First-principles data

With DFT (r2SCAN), we obtain for CaNiGa2 (space group Cmcm) a plasma energy of 4.93 eV, a root-mean-square Fermi velocity of 6.18 ×10⁵ m/s, a λ × ρ0 of 13.1 ×10⁻¹⁶ Ω m², a smallest intraband plasma frequency of 3.89 eV, a largest principal value of ωp of 5.57 eV and a product of bulk resistivity and mean free path (ρ0λ) along the optimal axis of 11.0 ×10⁻¹⁶ Ω m².
Calculations on CaY5Mg6 (space group Immm) with DFT (r2SCAN) yield a plasma energy of 3.01 eV, a root-mean-square Fermi velocity of 3.59 ×10⁵ m/s, a λ × ρ0 of 20.8 ×10⁻¹⁶ Ω m², a smallest intraband plasma frequency of 2.93 eV, a largest principal value of ωp of 3.12 eV and a product of bulk resistivity and mean free path (ρ0λ) along the optimal axis of 19.3 ×10⁻¹⁶ Ω m².
With DFT (r2SCAN), we obtain for Sr2RuN3 (space group C2/c) a plasma energy of 1.62 eV, a root-mean-square Fermi velocity of 1.78 ×10⁵ m/s, a λ × ρ0 of 35.4 ×10⁻¹⁶ Ω m², a smallest intraband plasma frequency of 1.05 eV, a largest principal value of ωp of 2.25 eV and a product of bulk resistivity and mean free path (ρ0λ) along the optimal axis of 19.0 ×10⁻¹⁶ Ω m².
Calculations on Sr2PtAg (space group P4/mmm) with DFT (r2SCAN) yield a plasma energy of 4.98 eV, a root-mean-square Fermi velocity of 7.01 ×10⁵ m/s, a λ × ρ0 of 15.4 ×10⁻¹⁶ Ω m², a smallest intraband plasma frequency of 4.95 eV, a largest principal value of ωp of 4.99 eV and a product of bulk resistivity and mean free path (ρ0λ) along the optimal axis of 15.2 ×10⁻¹⁶ Ω m².
Calculations on ScNiIr (space group Imma) with DFT (r2SCAN) yield a plasma energy of 3.90 eV, a root-mean-square Fermi velocity of 3.16 ×10⁵ m/s, a λ × ρ0 of 11.2 ×10⁻¹⁶ Ω m², a smallest intraband plasma frequency of 3.79 eV, a largest principal value of ωp of 4.05 eV and a product of bulk resistivity and mean free path (ρ0λ) along the optimal axis of 10.3 ×10⁻¹⁶ Ω m².
With DFT (r2SCAN), we obtain for TaVC (space group P3m1) a plasma energy of 2.97 eV, a root-mean-square Fermi velocity of 3.81 ×10⁵ m/s, a λ × ρ0 of 23.2 ×10⁻¹⁶ Ω m², a smallest intraband plasma frequency of 2.88 eV, a largest principal value of ωp of 3.15 eV and a product of bulk resistivity and mean free path (ρ0λ) along the optimal axis of 21.0 ×10⁻¹⁶ Ω m².
Calculations on Ba3Pd3Ge (space group Cmcm) with DFT (r2SCAN) yield a plasma energy of 2.20 eV, a root-mean-square Fermi velocity of 2.70 ×10⁵ m/s, a λ × ρ0 of 30.5 ×10⁻¹⁶ Ω m², a smallest intraband plasma frequency of 1.51 eV, a largest principal value of ωp of 2.97 eV and a product of bulk resistivity and mean free path (ρ0λ) along the optimal axis of 19.0 ×10⁻¹⁶ Ω m².
Calculations on YCo4B4 (space group P42/nmc) with DFT (r2SCAN) yield a plasma energy of 2.17 eV, a root-mean-square Fermi velocity of 2.13 ×10⁵ m/s, a λ × ρ0 of 25.0 ×10⁻¹⁶ Ω m², a smallest intraband plasma frequency of 1.38 eV, a largest principal value of ωp of 2.47 eV and a product of bulk resistivity and mean free path (ρ0λ) along the optimal axis of 20.1 ×10⁻¹⁶ Ω m².
With DFT (r2SCAN), we obtain for LaMnSi2 (space group Cmcm) a plasma energy of 2.32 eV, a root-mean-square Fermi velocity of 3.29 ×10⁵ m/s, a λ × ρ0 of 33.3 ×10⁻¹⁶ Ω m², a smallest intraband plasma frequency of 1.78 eV, a largest principal value of ωp of 2.77 eV and a product of bulk resistivity and mean free path (ρ0λ) along the optimal axis of 26.4 ×10⁻¹⁶ Ω m².
With DFT (r2SCAN), we obtain for Sc3Ni2Ga3 (space group P-62m) a plasma energy of 4.07 eV, a root-mean-square Fermi velocity of 4.18 ×10⁵ m/s, a λ × ρ0 of 13.6 ×10⁻¹⁶ Ω m², a smallest intraband plasma frequency of 2.82 eV, a largest principal value of ωp of 5.81 eV and a product of bulk resistivity and mean free path (ρ0λ) along the optimal axis of 7.01 ×10⁻¹⁶ Ω m².
With DFT (r2SCAN), we obtain for Sr4Mg3Al (space group P4/mmm) a plasma energy of 3.80 eV, a root-mean-square Fermi velocity of 5.10 ×10⁵ m/s, a λ × ρ0 of 19.1 ×10⁻¹⁶ Ω m², a smallest intraband plasma frequency of 3.44 eV, a largest principal value of ωp of 3.96 eV and a product of bulk resistivity and mean free path (ρ0λ) along the optimal axis of 17.5 ×10⁻¹⁶ Ω m².
Calculations on Ba2Au6GeSi (space group C2/m) with DFT (r2SCAN) yield a plasma energy of 4.43 eV, a root-mean-square Fermi velocity of 7.47 ×10⁵ m/s, a λ × ρ0 of 19.7 ×10⁻¹⁶ Ω m², a smallest intraband plasma frequency of 4.36 eV, a largest principal value of ωp of 4.46 eV and a product of bulk resistivity and mean free path (ρ0λ) along the optimal axis of 19.3 ×10⁻¹⁶ Ω m².